Calculated properties

Task: estimate the DFT-PBEsol result for the (010) surface plane of Bi2Sb2SeTe5 [Cm, #8] (8.6 Å film).
Answer: mean distance to the closest neighbouring atom 2.813 Å, distance between the top and bottom atomic planes of the slab 6.851 Å and shortest interatomic distance d_min 2.630 Å

Task: estimate the DFT-PBE result for the (100) surface plane of HfCoNiSi2 [I-4m2, #119] (3.7 Å film).
Answer: mean distance to the closest neighbouring atom 2.260 Å, distance between the top and bottom atomic planes of the slab 3.026 Å and shortest interatomic distance d_min 2.207 Å

Task: estimate the DFT-PBEsol result for the (11-20) surface plane of CoNiCu [P3m1, #156] (6.2 Å film).
Answer: mean distance to the closest neighbouring atom 2.367 Å, distance between the top and bottom atomic planes of the slab 4.925 Å and shortest interatomic distance d_min 2.294 Å

Q: What does DFT-r2SCAN give for the (010) surface plane of In4P3As [Cm, #8] (4.2 Å film)?
A: The mean distance to the closest neighbouring atom is 2.499 Å, the distance between the top and bottom atomic planes of the slab is 2.905 Å and the shortest interatomic distance d_min is 2.484 Å.

Task: estimate the DFT-PBEsol result for the (001) surface plane of cobalt monoboride [Pnma, #62] (5.8 Å film).
Answer: mean distance to the closest neighbouring atom 1.886 Å, distance between the top and bottom atomic planes of the slab 4.577 Å and shortest interatomic distance d_min 1.726 Å

Task: estimate the DFT-PBE result for the (001) surface of IrCo2 [C2/c] (4.2 Å film).
Answer: mean distance to the closest neighbouring atom 2.490 Å, distance between the top and bottom atomic planes of the slab 2.033 Å and shortest interatomic distance d_min 2.474 Å

Task: estimate the DFT-PBE result for the (110) surface plane of Sr2SnBiP2 [P4mm, #99] (9.4 Å film).
Answer: mean distance to the closest neighbouring atom 2.698 Å, distance between the top and bottom atomic planes of the slab 6.340 Å and shortest interatomic distance d_min 2.484 Å

Q: What does DFT-PBEsol give for the (110) surface plane of WMoN2 [Pmm2, #25] (7.0 Å film)?
A: The mean distance to the closest neighbouring atom is 2.076 Å, the distance between the top and bottom atomic planes of the slab is 5.851 Å and the shortest interatomic distance d_min is 2.023 Å.

Q: What does DFT-PBE give for the (110) surface of Ba2ZnMoO6 [Fm-3m] (11.6 Å film)?
A: The mean distance to the closest neighbouring atom is 2.099 Å, the distance between the top and bottom atomic planes of the slab is 11.21 Å and the shortest interatomic distance d_min is 1.776 Å.

Task: estimate the DFT-PBEsol result for the (001) surface plane of W2MoSi6 [C222, #21] (13.2 Å film).
Answer: mean distance to the closest neighbouring atom 2.496 Å, distance between the top and bottom atomic planes of the slab 11.10 Å and shortest interatomic distance d_min 2.430 Å

Task: estimate the rev-vdW-DF2 result for a two-dimensional crystal of PtSeTe [P3m1, #156] (4 layers).
Answer: mean distance to the closest neighbouring atom 2.618 Å, height difference Δz between the highest and lowest atoms 17.98 Å and average spacing between adjacent layers 5.094 Å

Task: estimate the DFT-PBEsol result for the (001) surface plane of zirconium diarsenide [Pnma, #62] (13.5 Å film).
Answer: mean distance to the closest neighbouring atom 2.655 Å, distance between the top and bottom atomic planes of the slab 12.16 Å and shortest interatomic distance d_min 2.579 Å